Within DFT (r2SCAN), FeGaGe [Fddd] is found to have a calculated density of 7.53 g/cm³, an energy relative to competing phases of 107 meV atom⁻¹, a cohesive energy (E_coh) of 3.76 eV/atom and a N(EF) of 0.47 per eV per atom.
BaCd intermetallic [Pm-3m, No. 221] was studied in linear response in r2SCAN, where its EPC constant λ calculated with r2SCAN equals 0.46.
Within r2SCAN+rVV10, the rubidium gold arsenide Rb3Au3As2 [R-3m, No. 166] is found to have a mean atomic volume of 29.2 Å^3/atom.
Within Meep, on r2SCAN with the gap of HSE06, KTlSe [P21/m] is found to have a WGP ER (λ = 193 nm) of 12.5 dB and a wire-grid transmission for the passed polarisation at 193 nm of 24 %.